Calculated properties

Calculations on HfTiMn2Cu8Ga4 [I4/mmm] with GAM (remark: doubtful: it includes the strain energy of another functional's geometry) yield a mixing enthalpy with respect to P4/mmm TiMnCu4Ga2 and P4/mmm HfMnCu4Ga2 of 0.959 meV per atom.